Computed values

an unsupported (111) nanosheet comprising 6 cationic layers of orthorhombic Pca21-Hf₀.₅Zr₀.₅O₂ (polar axis c, Hf and Zr in alternate planes, with 1 × (OH⁻ added on the positive face and H⁺ added on the negative face), doped with 2 Gd for Hf and 1 O vacancy per 45 Å² cell, dopants in the outermost cation layer at the polarization's negative face) was studied in r²SCAN+rVV10 (remark: not checked against measurements; includes a lasting rearrangement of the host), where its solution energy relative to bixbyite Gd₂O₃ and monoclinic HfO₂ equals -0.557 eV per Gd. an unsupported (010) nanosheet comprising 6 cationic layers of orthorhombic Pca21-HfO₂ (polar axis c, bare 2×1 supercell (53 Å²), 2 Gd_Hf and 1 V_O in the middle layers) was studied in PBEsol on r²SCAN+rVV10 geometries (remark: not checked against measurements; includes the doped film's leaving its phase), where its solution energy relative to bixbyite Gd₂O₃ and monoclinic HfO₂ equals -0.465 eV per Gd. Within one-shot HSE06 on r²SCAN+rVV10 orbitals and geometries, an unsupported (010) nanosheet comprising 6 cationic layers of orthorhombic Pca21-ZrO₂ (polar axis c, bare 2×1 supercell (54 Å²), 2 Gd_Zr and 1 V_O in the middle layers) (remark: not checked against measurements; the doped film is only metastable; includes a rearrangement of a face) is found to have a solution energy relative to bixbyite Gd₂O₃ and monoclinic ZrO₂ of -0.203 eV per Gd.